First-principles data

GGA-PBEsol predicts that a neutral Ge vacancy in Ge [P-3m1] (36-atom cell) has a net spin moment of the cell of 0.001 μB and a largest spin moment on one atom of 0.000 μB.
GGA-PBEsol predicts that Cl substituting for O in Cs3CuO [P63/mmc] (1 in 6) (remark: doubtful) has a net spin moment of the cell of 0.172 μB and a largest spin moment on one atom of 0.004 μB.
r²SCAN+D3(BJ)-ATM predicts that the neutral point defect V_O (site 1 of 9) in Ti3SrBa2O9 [No. 6] (30-atom cell) (remark: doubtful: the moment doesn't fit the electron count, so bands are partly filled on this k-mesh) has a net spin moment of the cell of 1.647 μB and a largest spin moment on one atom of 0.201 μB.
GGA-PBE predicts that the neutral point defect S_i in O3-potassium chromium disulfide (28-atom cell) has a net spin moment of the cell of 21 μB and a largest spin moment on one atom of 2.957 μB.
AM05 predicts that B substituting for Ge (site 3 of 5) in SiGe5N8 [Pm] (1 in 10) (remark: doubtful) has a net spin moment of the cell of 0.214 μB and a largest spin moment on one atom of 0.143 μB.
GGA-PBEsol predicts that the point defect C_N (site 4 of 8) in GeHf5N8 [No. 6] (6.25% C) has a net spin moment of the cell of 1 μB and a largest spin moment on one atom of 0.369 μB.
r²SCAN+D3(BJ) gives the neutral point defect V_Mg in ZnMgO2 [No. 156] (under +2% of biaxial strain in the (0001) plane, 36-atom cell) a net spin moment of the cell of 2 μB and a largest spin moment on one atom of 0.303 μB.
GGA-PBEsol gives the neutral point defect Tl_Te (next to 2 Na, 3 Sb and 1 Tl) in TlNaSb2Te4 [No. 2] (32-atom cell) (remark: doubtful) a net spin moment of the cell of 0.190 μB and a largest spin moment on one atom of 0.015 μB.
GGA-PBE predicts that the neutral point defect V_Mg in Hf2ZnMgO6 [No. 146] (40-atom cell) has a net spin moment of the cell of 2 μB and a largest spin moment on one atom of 0.279 μB.
GGA-PBE gives the neutral point defect V_Sc (site 2 of 2) in InSc4N5 [No. 12] (30-atom cell) (remark: doubtful) a net spin moment of the cell of 0.247 μB and a largest spin moment on one atom of 0.036 μB.
LDA gives the point defect Sb_Ge in scheelite hafnium germanate (1 in 4) (remark: doubtful: the moment doesn't fit the electron count, so bands are partly filled on this k-mesh) a net spin moment of the cell of 0.852 μB and a largest spin moment on one atom of 0.188 μB.
GGA-PBEsol gives the neutral point defect Al_Co in cobalt blue (CoAl2O4) (56-atom cell) (remark: doubtful: the moment doesn't fit the electron count, so bands are partly filled on this k-mesh) a net spin moment of the cell of 2.931 μB and a largest spin moment on one atom of 2.227 μB.